Computed values

* the reaction MoOCl* → MoCl* + O* on Mo(321): harmonic transition-state theory on RPBE//rev-vdW-DF2 log₁₀ of the forward rate constant kf (s⁻¹) at 200 °C 7.0, log₁₀ of the forward rate constant kf (s⁻¹) at 300 °C 8.1, log₁₀ of the forward rate constant kf (s⁻¹) at 400 °C 8.8, log10 of the reverse rate constant in s⁻¹ at 300 °C, per site at unit coverages 6.5
* reaction step from Zn(C2H5)* and RuOF4* to Zn(C2H5)F* and RuOF3* on the Ru(0001) facet: harmonic transition-state theory on rev-vdW-DF2 (remark: this method missed its lab check on barriers; a lower minimum lies just before the saddle) log10 of the forward reaction rate per site in s⁻¹ at unit coverages and 200 °C 11.9, log10 of the forward reaction rate per site in s⁻¹ at unit coverages and 300 °C 12.2, log10 of the forward reaction rate per site in s⁻¹ at unit coverages and 400 °C 12.4
* elementary step CHCHC* → CCHC* + H* on CN-covered Rh(111) with 2.0 preadsorbed CN per nm², 1.01 nm² cell: harmonic transition-state theory on RPBE//rev-vdW-DF2 log₁₀ of the forward rate constant kf (s⁻¹) at 200 °C 5.1, log₁₀ of the forward rate constant kf (s⁻¹) at 300 °C 6.5, log₁₀ of the forward rate constant kf (s⁻¹) at 400 °C 7.5, log10 of the reverse rate constant in s⁻¹ at 300 °C, per site at unit coverages 8.8